We ran DFT-HSE06 on HfSi2O6 (space group C2/c) and found that its computed least direct gap is 7.52 eV, its computed band gap with spin-orbit coupling is 7.43 eV and its computed least direct gap with spin-orbit coupling is 7.52 eV.